First-principles data

gaseous C2F3I, name: trifluoroiodoethylene; CCSD(T)//ωB97X-D3(BJ); vertical ionization energy 9.63 eV; AIE 9.37 eV